DFT results

Formula & Functional & Remark & Barrier height Φ$_{Bn}$ [eV] & Barrier height Φ$_{Bp}$ [eV] \\
\hline
tetragonal Ni$_{3}$P(110)/cubic SrS(100) interface & r2SCAN+rVV10 with HSE06 band edges & this method failed a lab check: a barrier's change between two metals on one substrate & 1.29 & 2.12 \\